gaseous InH(NH2) (name: amidohydridoindium) was studied in ωB97M-V//ωB97X-D3(BJ), where its In 5p weight in the hole orbital created by vertical ionization equals 40 %, its In 5s weight in the hole orbital created by vertical ionization equals 30 %, its H 1s weight in the hole orbital created by vertical ionization equals 15 %, its N 2p weight in the hole orbital created by vertical ionization equals 6 %, its fraction of the orbital vacated by vertical ionization not spanned by the occupied free-atom shells equals 7 % and its √⟨r²⟩ of the orbital emptied upon vertical ionization equals 1.8 Å.
Ti2 cluster adsorbed on the bare (100) surface of distorted cubic TaN was studied in DFT-PBEsol (remark: a soft, vacancy-free slab, unlike the real crystal; the same calculation in r2SCAN+rVV10 missed its lab check; reactions weren't searched for, so a lower one may exist), where its energy of the surface-bond-breaking configuration relative to the lowest-energy intact configuration equals -0.22 eV.
An ordered monolayer of the phosphonic acid C18H39O3P (R-PO(OH)2 → RPO3H* + ½ H2, R = octadecyl) on pristine Cu(111) (1-molecule cell, 3.64 molecules/nm²) was studied in r2SCAN+rVV10 on rev-vdW-DF2 geometries (remark: this kind of calculation missed its lab check; such changes were mostly too negative), where its work function shift ΔΦ on coating equals -0.99 eV.
V_O in rutile SnO₂ in P4₂/mnm, #136 (charge-neutral) was studied in DFT (r2SCAN) (remark: a lower structure may have been missed; this charge state may not be the stable one), where its distance from the vacancy site to its 3 nearest Sn neighbors equals 2.02 Å and its distance from the vacancy to the nearest O atom equals 2.63 Å.
the Langmuir–Hinshelwood step NH₃* + Br* → NH₂* + HBr* on the Si-terminated (101̄1) plane of hexagonal-phase MoSi₂ was studied in RPBE//rev-vdW-DF2 (remark: not checked against measurements; the surface itself rearranges), where its energy change of the surface reaction, each species adsorbed on its own equals 0.75 eV.
Within r2SCAN+rVV10 with PBEsol's Born charges and ε∞, TiO₂ in the rutile structure with Mg on 1 of the Ti sites and 1 O site left vacant in 12 formula units (lowest arrangement found, stress-free, space group Pm, the ideal rutile cell's axes a ≤ b, single domain at 0 K and fixed strain) (remark: this method missed its lab check; the cell is polar, so this may be a frozen ferroelectric's response; undoped rutile TiO2 comes out much too soft) is found to have an effective k value along c over ±1 MV/cm of 216, a P(1 MV/cm) − P(0) along c in the stiffer sense of 16.12 μC/cm2, a dielectric energy density at 1 MV/cm along the stiffer of the ±c directions of 6.36 J/cm³, a ΔPc at 1 MV/cm (E ∥ c, softer sense) of 21.94 μC/cm2 and an electrostatic energy density stored under a field of 1 MV/cm applied in the softer sense of the c axis of 9.46 J/cm³.
Within r2SCAN on r2SCAN+rVV10 geometries, an unsupported 8-cation-layer Hf₀.₅Zr₀.₅O₂ (110) slab cleaved from the monoclinic P21/c phase (alternating planes of hafnium and zirconium, uptake of 1 H₂O per 38 Å² cell on each face) (remark: the same calculation in r2SCAN+rVV10 missed its lab check) is found to have a γ_surf (mean of both faces, relative to the crystal and free H2O at 0 K) of 0.78 J m⁻² and a ΔE_ads per H₂O vs. the bare slab (exothermic if negative) of -1.893 eV.
the reaction Rh(CH2CHCH2)3* → Rh(CH2CHCH2)2* + CH2CHCH2* on Rh(111) precovered with 5.7 NH per nm² (1.57 nm² cell) was studied in RPBE//rev-vdW-DF2 (remark: any barrier to entering the layer is left out; no saddle, and the path may rise further), where its apparent barrier along the proposed path, referenced to the gas-phase reactant equals 1.84 eV.
Within LDA on r2SCAN+rVV10 geometries, a free-standing (201) film of 12 cation layers cut from antipolar orthorhombic (Pbca) HfO2 (indexed on a 10.0 × 5.2 × 5.0 Å cell, bare) (remark: not checked against measurements) is found to have a γ_surf (mean of both faces) of 1.85 J m⁻², a total energy relative to the bulk m-phase (P21/c) of 385.1 meV per cation, a parent-crystal ΔE vs. bulk monoclinic (P21/c) of 28.9 meV per cation and a vacuum-level difference ΔE_vac between the two sides (absolute value) of 0.00 eV.
SiBr₄ adsorbed on the Si-terminated TiSi(210) surface (b < c < a) was studied in rev-vdW-DF2 (remark: this method missed its lab check), where its E_ads (negative if bound) equals -0.78 eV and its formation energy referenced to gas-phase HBr, SiH₄ and H₂ equals -3.78 eV.
Within rev-vdW-DF2//r2SCAN+rVV10, the removal of one surface atom as SiF4(g) on rearranged form of amorphous SiO2 with OH, after adsorbing 2.8 HF per nm² (1.45 nm² cell) (remark: not checked against measurements; a rebuilt layer, which a real surface needn't reach; an upper bound; one patch of a glass that a learned potential made) is found to have a removal energy at the easiest site found, with any ligands taken from the surface of 9.78 eV.
The reaction TaCl5 → TaCl2* + Cl* + Cl* + Cl* (in which further bonds part too) on bare Mo(110) surface (A = 1.12 nm² per cell) was studied in RPBE//r2SCAN+rVV10 (remark: not checked against measurements; other bonds change too), where its reaction energy from the separated reactants to the adsorbed products, with the surface annealed equals -2.73 eV.